Simulation summary

Crystal	System	Method	Remark	Result
pristine rhodium (111) substrate	N atom (in C2CoNO3; bonded to O and Co) of reacted Co(CO)3(NO) (split into C2CoNO3 (on Rh) and CO (on Rh)), coverage 1.01 per nm²	PBEsol ΔSCF on r2SCAN+rVV10 geometries	not checked against measurements; other products may be lower	N 1s CLS with the bare substrate's work function added, vs. gaseous Co(CO)3(NO) (N site bonded to O and Co) -3.06 eV
bare C54-phase TiSi2(001)	surface Ti atom (bonded to 8 Si, and to Br of the adsorbate; 0.1 Å above the adsorbate-free surface's top heavy atom) beside reacted HBr (split into Br (on Ti) and H (on Si and Ti)), coverage 0.64 per nm²	r2SCAN on r2SCAN+rVV10 geometries	the thin slab distorts; the surface is metastable, as it has a lower form; other products may be lower	net Bader charge of the titanium atom in the ground state 1.35 e; Ti Bader charge (core-hole state, incl. hole charge) 0.94 e
H-terminated Si(100)-(2×1) (one H per dimer atom)	N atom (in C3H8N; bonded to 2 C, and to Si of the surface) of the adsorbed product of the step Si-H* + Hf(NEtMe)4 → Si-NEtMe* + HfH(NEtMe)3, coverage 0.85 per nm²	PBEsol ΔSCF on r2SCAN+rVV10 geometries	not checked against measurements; the product may have lower forms	change in N 1s binding energy from its value for N bonded to 2 C and one Hf in tetrakis(ethylmethylamido)hafnium(IV) vapour -0.12 eV
CH2NH adsorbed on Si-terminated TaSi2(10-12)	-	rev-vdW-DF2	the surface itself rearranges	shortest C-Si distance (adsorbate C, surface Si) 1.92 angstrom; shortest N-Ta distance (adsorbate N, surface Ta) 2.22 angstrom; C–H bond distance in the adsorbate 1.10 angstrom; C–N bond distance in the adsorbate 1.49 angstrom; N–H bond distance in the adsorbate 1.02 angstrom